Computed values

We ran r²SCAN+D3(BJ) on cubic zirconium ditelluride [Pa-3, no. 205] and found that its total energy with respect to the R-3m structure is 279.9 meV atom⁻¹.
We ran CAM-B3LYP on hexagonal disodium oxide [P6_3/mmc, no. 194] (remark: doubtful: it includes the strain energy of another functional's geometry) and found that its total energy with respect to the R-3m structure is 79.21 meV atom⁻¹.
When tetragonal sodium bismuth sulfide [P4/mmm, no. 123] is calculated with BLYP (remark: doubtful: it includes the strain energy of another functional's geometry), the total energy with respect to the R-3m structure is 104.4 meV atom⁻¹.
We ran LDA (VWN) on MgGe2 [I4/mmm] (remark: doubtful: it includes the strain energy of another functional's geometry) and found that its total energy with respect to the R-3m structure is 103.0 meV atom⁻¹.
We ran PET-MAD-S 1.6 (machine-learned potential) on monoclinic HfSTe [P2/m, no. 10] (remark: doubtful: it includes the strain energy of another functional's geometry) and found that its total energy with respect to the R-3m structure is -11.51 meV atom⁻¹.
We ran r²SCAN+D3(BJ) on spinel magnesium indium selenide and found that its total energy with respect to the R-3m structure is 9.78 meV atom⁻¹.
When monoclinic ordered Mg0.5Cd0.5Cl [C2/m, no. 12] is calculated with HSE06 (remark: doubtful: it includes the strain energy of another functional's geometry), the total energy with respect to the R-3m structure is 0.93 meV atom⁻¹.
When Hf4Mo [Fmmm] is calculated with r²SCAN+SOC (remark: doubtful: it includes the strain energy of another functional's geometry), the total energy with respect to the R-3m structure is 115.1 meV atom⁻¹.